Computed values

Within r2SCAN, Y3NiAl3Ge2 (P-62m) is found to have a real part of the dielectric constant at a wavelength of 633 nm of 5.9 and an imaginary part of the dielectric constant at a wavelength of 633 nm of 17.
Within r2SCAN, MgCoP (P4/nmm) is found to have a real part of the dielectric constant at a wavelength of 633 nm of 0.65 and an imaginary part of the dielectric constant at a wavelength of 633 nm of 9.4.
Within r2SCAN, Zn13Al3 (Amm2) is found to have a real part of the dielectric constant at a wavelength of 633 nm of -47 and an imaginary part of the dielectric constant at a wavelength of 633 nm of 39.
Hf4Ga3 (P6/mmm) was studied in r2SCAN, where its real part of the dielectric constant at a wavelength of 633 nm equals 3.5 and its imaginary part of the dielectric constant at a wavelength of 633 nm equals 23.
Pd3CuAu (C2/c) was studied in r2SCAN, where its real part of the dielectric constant at a wavelength of 633 nm equals -11 and its imaginary part of the dielectric constant at a wavelength of 633 nm equals 18.
Cu7Ag (C2/m) was studied in r2SCAN, where its real part of the dielectric constant at a wavelength of 633 nm equals -10 and its imaginary part of the dielectric constant at a wavelength of 633 nm equals 7.6.
BaSrCaFeO6 (F-43m) was studied in r2SCAN+U, where its real part of the dielectric constant at a wavelength of 633 nm equals 6.1 and its imaginary part of the dielectric constant at a wavelength of 633 nm equals 0.05.
Within r2SCAN, Ca4Ag2Sn (R-3m) is found to have a real part of the dielectric constant at a wavelength of 633 nm of -7.6 and an imaginary part of the dielectric constant at a wavelength of 633 nm of 16.
Zr6MnSi2 (P-62m) was studied in r2SCAN, where its real part of the dielectric constant at a wavelength of 633 nm equals -0.87 and its imaginary part of the dielectric constant at a wavelength of 633 nm equals 20.
thallium (Fm-3m) was studied in r2SCAN, where its real part of the dielectric constant at a wavelength of 633 nm equals -18 and its imaginary part of the dielectric constant at a wavelength of 633 nm equals 13.
BaCu3S3 (R-3) was studied in r2SCAN, where its real part of the dielectric constant at a wavelength of 633 nm equals 5.6 and its imaginary part of the dielectric constant at a wavelength of 633 nm equals 0.90.
molybdenum borocarbide (Cmcm) was studied in r2SCAN, where its real part of the dielectric constant at a wavelength of 633 nm equals 1.6 and its imaginary part of the dielectric constant at a wavelength of 633 nm equals 40.
Mg2NiGe (P63/mmc) was studied in r2SCAN, where its real part of the dielectric constant at a wavelength of 633 nm equals 9.5 and its imaginary part of the dielectric constant at a wavelength of 633 nm equals 21.
Within r2SCAN+rVV10, Ca3Y3MgTe8 (R-3m) is found to have a real part of the dielectric constant at a wavelength of 633 nm of 7.2 and an imaginary part of the dielectric constant at a wavelength of 633 nm of 0.50.
Au4Be3 (I4/mmm) was studied in r2SCAN, where its real part of the dielectric constant at a wavelength of 633 nm equals -17 and its imaginary part of the dielectric constant at a wavelength of 633 nm equals 22.
Pd2CuAg (P4/mmm) was studied in r2SCAN, where its real part of the dielectric constant at a wavelength of 633 nm equals -8.5 and its imaginary part of the dielectric constant at a wavelength of 633 nm equals 15.
HfZr2IrAu2In3 (Amm2) was studied in r2SCAN, where its real part of the dielectric constant at a wavelength of 633 nm equals 6.6 and its imaginary part of the dielectric constant at a wavelength of 633 nm equals 25.
Within r2SCAN, Ag2TeO4 (C2/m) is found to have a real part of the dielectric constant at a wavelength of 633 nm of 5.9 and an imaginary part of the dielectric constant at a wavelength of 633 nm of 2.1.
Within r2SCAN, HoCoGe2 (Cmcm) is found to have a real part of the dielectric constant at a wavelength of 633 nm of 2.2 and an imaginary part of the dielectric constant at a wavelength of 633 nm of 11.
LaPdPtIn (P-3m1) was studied in r2SCAN, where its real part of the dielectric constant at a wavelength of 633 nm equals -3.4 and its imaginary part of the dielectric constant at a wavelength of 633 nm equals 9.3.
Within r2SCAN, MgZr6Rh5 (Immm) is found to have a real part of the dielectric constant at a wavelength of 633 nm of -3.1 and an imaginary part of the dielectric constant at a wavelength of 633 nm of 16.
Within r2SCAN, titanium diberyllide (Fd-3m) is found to have a real part of the dielectric constant at a wavelength of 633 nm of 0.60 and an imaginary part of the dielectric constant at a wavelength of 633 nm of 24.
Ba2Pt4GeAs3 (P-4m2) was studied in r2SCAN, where its real part of the dielectric constant at a wavelength of 633 nm equals -2.9 and its imaginary part of the dielectric constant at a wavelength of 633 nm equals 12.
Within r2SCAN, Ir2ZnB (Cmcm) is found to have a real part of the dielectric constant at a wavelength of 633 nm of 5.6 and an imaginary part of the dielectric constant at a wavelength of 633 nm of 14.
Within r2SCAN, SrMgNi8Sn4 (I422) is found to have a real part of the dielectric constant at a wavelength of 633 nm of -1.8 and an imaginary part of the dielectric constant at a wavelength of 633 nm of 11.
Within r2SCAN, Ta2IrSi2 (C2/m) is found to have a real part of the dielectric constant at a wavelength of 633 nm of 7.8 and an imaginary part of the dielectric constant at a wavelength of 633 nm of 23.
LaTaN2 (R-3m) was studied in r2SCAN, where its real part of the dielectric constant at a wavelength of 633 nm equals -12 and its imaginary part of the dielectric constant at a wavelength of 633 nm equals 9.0.
Within r2SCAN, MgRh2In2 (P4/mbm) is found to have a real part of the dielectric constant at a wavelength of 633 nm of -1.9 and an imaginary part of the dielectric constant at a wavelength of 633 nm of 14.
Within r2SCAN, MgIrGa (I4mm) is found to have a real part of the dielectric constant at a wavelength of 633 nm of 14 and an imaginary part of the dielectric constant at a wavelength of 633 nm of 21.
MgHf2C (R-3m) was studied in r2SCAN, where its real part of the dielectric constant at a wavelength of 633 nm equals -0.64 and its imaginary part of the dielectric constant at a wavelength of 633 nm equals 22.
Within r2SCAN, SrAu6Ga2 (C2/m) is found to have a real part of the dielectric constant at a wavelength of 633 nm of -13 and an imaginary part of the dielectric constant at a wavelength of 633 nm of 16.
Zr4PN2S (P-6m2) was studied in r2SCAN, where its real part of the dielectric constant at a wavelength of 633 nm equals -2.3 and its imaginary part of the dielectric constant at a wavelength of 633 nm equals 19.